{"formula": "amorphous InGaZnO4 (cooled at 3 K/ps)", "case": "Zn atom (bonded to 4 O at 1.91 to 2.10 Å), defect-free, quenched sample 5", "xc": "HSE06 on r²SCAN geometries", "remark": "such values missed their lab check; a learned potential made the glass", "⁶⁷Zn quadrupole coupling constant (C_Q) [MHz]": -25.5}
{"formula": "a-InZnO (In:Zn = 1:3)", "case": "Zn atom (bonded to 4 O at 1.93 to 2.04 Å) (the higher in coupling of 2 such), quenched, defect-free, sample ID 4", "xc": "DFT (r2SCAN)", "remark": "such values missed their lab check; a learned potential made the glass", "⁶⁷Zn quadrupole coupling constant (C_Q) [MHz]": 22.4, "asymmetry ηQ of the quadrupole coupling tensor": 0.77}
{"formula": "amorphous indium gallium zinc oxide with an atomic ratio of In:Ga:Zn = 1:1:4", "case": "Zn atom (bonded to 4 O; 3.47 Å from the defect) at an O vacancy (charge +2; the missing O was bonded to 1 In, 1 Ga and 1 Zn; nearest metals In at 2.2 Å, Zn at 2.3 Å, Ga at 2.8 Å, Zn at 3.1 Å and Zn at 3.4 Å)", "xc": "LAK on r²SCAN geometries", "remark": "such values missed their lab check; a learned potential made the glass", "⁶⁷Zn quadrupole coupling constant (C_Q) [MHz]": 25.7}
{"formula": "amorphous indium gallium zinc oxide with an atomic ratio of In:Ga:Zn = 3:1:2", "case": "Zn atom (bonded to 5 O; 3.94 Å from the defect) at an O vacancy (charge 0; the missing O was bonded to 2 In and 1 Ga; nearest metals In at 1.5 Å, In at 1.6 Å, Ga at 2.9 Å, Ga at 3.1 Å and In at 3.4 Å)", "xc": "LAK on r²SCAN geometries", "remark": "such values missed their lab check; a learned potential made the glass; it may ionize in a larger cell; includes a lasting rearrangement of the glass", "⁶⁷Zn quadrupole coupling constant (C_Q) [MHz]": 27.3}
{"formula": "amorphous indium gallium zinc oxide with an atomic ratio of In:Ga:Zn = 4:2:3", "case": "Zn atom (bonded to 4 O; 3.40 Å from the defect) at an O vacancy (charge 0; the missing O was bonded to 1 In, 1 Ga and 1 Zn; nearest metals Ga at 1.5 Å, In at 1.7 Å, Zn at 2.3 Å, In at 3.2 Å and Zn at 3.4 Å)", "xc": "DFT (r2SCAN)", "remark": "such values missed their lab check; a learned potential made the glass", "⁶⁷Zn quadrupole coupling constant (C_Q) [MHz]": -21.8, "asymmetry ηQ of the quadrupole coupling tensor": 0.85}
{"formula": "a-InZnO (In:Zn = 1:5)", "case": "Zn atom (bonded to 4 O; to 5 O without the defect; 2.28 Å from the defect) at an O vacancy (charge 0; the missing O was bonded to 3 In and 2 Zn; nearest metals In at 1.5 Å, Zn at 2.2 Å, Zn at 2.3 Å, In at 2.6 Å and In at 2.6 Å)", "xc": "DFT (r2SCAN)", "remark": "such values missed their lab check; a learned potential made the glass", "⁶⁷Zn quadrupole coupling constant (C_Q) [MHz]": 13.1, "asymmetry ηQ of the quadrupole coupling tensor": 0.36}
{"formula": "amorphous indium gallium zinc oxide with an atomic ratio of In:Ga:Zn = 1:1:2", "case": "Zn atom (bonded to 4 O at 1.89 to 2.01 Å), quenched, defect-free, sample ID 3", "xc": "HSE06 on r²SCAN geometries", "remark": "such values missed their lab check; a learned potential made the glass", "⁶⁷Zn quadrupole coupling constant (C_Q) [MHz]": 18.7}
{"formula": "a-GaZnO (Ga:Zn = 5:1)", "case": "Zn atom (bonded to 5 O; 3.85 Å from the defect) at an O vacancy holding one H (charge +1; as H on metal; the missing O was bonded to 3 Ga; nearest metals Ga at 2.0 Å, Ga at 2.4 Å, Ga at 2.5 Å, Ga at 3.1 Å and Zn at 3.5 Å)", "xc": "LAK on r²SCAN geometries", "remark": "such values missed their lab check; a learned potential made the glass", "⁶⁷Zn quadrupole coupling constant (C_Q) [MHz]": -10.0}
{"formula": "a-GaZnO (Ga:Zn = 1:2)", "case": "Zn atom (with a share of the trapped electrons; neighbours O at 2.07, 2.07 and 2.15 Å; nearest metal Ga at 2.39 Å; 3.21 Å from the defect) at an O vacancy holding one H (charge -1; as H on metal; the missing O was bonded to 2 Ga and 2 Zn; nearest metals Ga at 1.8 Å, Zn at 2.6 Å, Zn at 2.8 Å, Zn at 3.3 Å and Zn at 3.4 Å)", "xc": "HSE06 on r²SCAN geometries", "remark": "such values missed their lab check; a learned potential made the glass; metals trap two of the electrons, and in HSE06 such forms are almost never as stable as charge +1; includes a lasting rearrangement of the glass", "⁶⁷Zn quadrupole coupling constant (C_Q) [MHz]": -26.0, "asymmetry ηQ of the quadrupole coupling tensor": 0.46}
{"formula": "amorphous In-Ga-Zn oxide (In:Ga:Zn = 2:1:3)", "case": "Zn atom (bonded to 6 O at 1.98 to 2.38 Å), defect-free, quenched sample 2", "xc": "r²SCAN with semicore states", "remark": "such values missed their lab check; a learned potential made the glass", "⁶⁷Zn quadrupole coupling constant (C_Q) [MHz]": 20.7}
{"formula": "amorphous indium gallium zinc oxide with an atomic ratio of In:Ga:Zn = 2:1:2", "case": "Zn atom (bonded to 4 O; 2.72 Å from the defect) at an O vacancy (charge +2; the missing O was bonded to 2 In and 2 Zn; nearest metals In at 2.4 Å, Zn at 2.7 Å, In at 2.8 Å, Zn at 3.2 Å and In at 3.6 Å)", "xc": "DFT (r2SCAN)", "remark": "such values missed their lab check; a learned potential made the glass; includes a lasting rearrangement of the glass", "⁶⁷Zn quadrupole coupling constant (C_Q) [MHz]": -33.5, "asymmetry ηQ of the quadrupole coupling tensor": 0.69}
{"formula": "amorphous In-Ga-Zn oxide (In:Ga:Zn = 5:1:6)", "case": "Zn atom (bonded to 4 O at 1.97 to 2.04 Å), defect-free, quenched sample 1", "xc": "HSE06 on r²SCAN geometries", "remark": "such values missed their lab check; a learned potential made the glass", "⁶⁷Zn quadrupole coupling constant (C_Q) [MHz]": 11.6}
{"formula": "amorphous In-Ga-Zn oxide (In:Ga:Zn = 2:1:1)", "case": "Zn atom (bonded to 4 O; 3.92 Å from the defect) at an O vacancy (charge +2; the missing O was bonded to 4 In; nearest metals In at 2.1 Å, In at 2.2 Å, In at 2.6 Å, In at 2.9 Å and In at 3.5 Å)", "xc": "HSE06 on r²SCAN geometries", "remark": "such values missed their lab check; a learned potential made the glass", "⁶⁷Zn quadrupole coupling constant (C_Q) [MHz]": 20.6}
{"formula": "amorphous indium gallium zinc oxide with an atomic ratio of In:Ga:Zn = 1:3:6", "case": "Zn atom (bonded to 4 O at 1.93 to 2.03 Å), quenched, defect-free, sample ID 2", "xc": "DFT (r2SCAN)", "remark": "such values missed their lab check; a learned potential made the glass; the sign means little, as η is near 1", "⁶⁷Zn quadrupole coupling constant (C_Q) [MHz]": -14.7, "asymmetry ηQ of the quadrupole coupling tensor": 0.90}
{"formula": "amorphous In-Ga-Zn oxide (In:Ga:Zn = 1:3:2)", "case": "Zn atom (bonded to 4 O at 1.92 to 2.03 Å), defect-free, quenched sample 2", "xc": "LAK on r²SCAN geometries", "remark": "such values missed their lab check; a learned potential made the glass", "⁶⁷Zn quadrupole coupling constant (C_Q) [MHz]": 24.8}